First-principles data

r2SCAN+rVV10 predicts that CuP2Se (space group Pbca) has a layer thickness between outermost nuclei of 6.04 Å, a layer strain when freed of -0.3 %, a layer spacing in the crystal of 8.32 Å and a shortest contact between layers of 3.63 Å.
r2SCAN+rVV10 predicts that H2Mg4O6Zn (space group P-3m1) has a layer thickness between outermost nuclei of 13.70 Å, a layer strain when freed of 0.0 %, a layer spacing in the crystal of 14.56 Å and a shortest contact between layers of 1.93 Å.
r2SCAN+rVV10 gives C6H18HgMnN4Sb2Se5 (space group P-1) a layer thickness between outermost nuclei of 12.80 Å, a layer spacing in the crystal of 11.51 Å and a shortest contact between layers of 2.55 Å.
r2SCAN+rVV10 gives HgI3Li (space group Cmc21) a layer thickness between outermost nuclei of 8.24 Å, a layer spacing in the crystal of 10.96 Å and a shortest contact between layers of 4.22 Å.
r2SCAN+rVV10 gives C14H16CdN2O6 (space group P21/c) a layer thickness between outermost nuclei of 6.62 Å, a layer spacing in the crystal of 5.49 Å and a shortest contact between layers of 1.67 Å.
r2SCAN+rVV10 gives PtS2Se4Ta2 (space group C2/m) a layer thickness between outermost nuclei of 3.87 Å, a layer spacing in the crystal of 6.18 Å and a shortest contact between layers of 3.51 Å.
r2SCAN+rVV10 predicts that LiGa(NH2)4 (space group P21) has a layer thickness between outermost nuclei of 4.74 Å, a layer spacing in the crystal of 5.57 Å and a shortest contact between layers of 2.18 Å.
r2SCAN+rVV10 gives PdS6V2 (space group C2/m) a layer thickness between outermost nuclei of 3.51 Å, a layer spacing in the crystal of 5.76 Å and a shortest contact between layers of 3.37 Å.
r2SCAN+rVV10 gives ClCoSe (space group P3m1) a layer thickness between outermost nuclei of 2.63 Å, a layer strain when freed of 0.0 %, a layer spacing in the crystal of 5.86 Å and a shortest contact between layers of 3.77 Å.
r2SCAN+rVV10 gives C5H4N2O4Zn (space group P21/c) a layer thickness between outermost nuclei of 7.38 Å, a layer spacing in the crystal of 8.35 Å and a shortest contact between layers of 1.76 Å.
r2SCAN+rVV10 predicts that Ca2Si2SrZn2 (space group R-3m) has a layer thickness between outermost nuclei of 8.39 Å, a layer strain when freed of 0.3 %, a layer spacing in the crystal of 11.96 Å and a shortest contact between layers of 4.19 Å.
r2SCAN+rVV10 predicts that SrRhGe (space group P4/nmm) has a layer thickness between outermost nuclei of 5.15 Å, a layer strain when freed of 0.0 %, a layer spacing in the crystal of 8.59 Å and a shortest contact between layers of 4.42 Å.
r2SCAN+rVV10 predicts that Bi2Ni3Te2 (space group C2/m) has a layer thickness between outermost nuclei of 4.26 Å, a layer spacing in the crystal of 6.96 Å and a shortest contact between layers of 3.81 Å.
r2SCAN+rVV10 gives Sc3Se4 (space group R-3m) a layer thickness between outermost nuclei of 9.44 Å, a layer strain when freed of 0.0 %, a layer spacing in the crystal of 12.66 Å and a shortest contact between layers of 3.92 Å.
r2SCAN+U+rVV10 predicts that ClHMnO (space group Pnma) has a layer thickness between outermost nuclei of 3.86 Å, a layer spacing in the crystal of 5.33 Å and a shortest contact between layers of 2.59 Å.
r2SCAN+rVV10 gives GeSe3Sn (space group P-31m) a layer thickness between outermost nuclei of 3.74 Å, a layer strain when freed of -0.3 %, a layer spacing in the crystal of 6.75 Å and a shortest contact between layers of 3.70 Å.